Task: estimate the r2SCAN result for AgHg₂GaTe₄ (I4̄2m, tetragonal) (-2.4% isotropic strain within the (001) plane).
Answer: volume 32.5 Å³/atom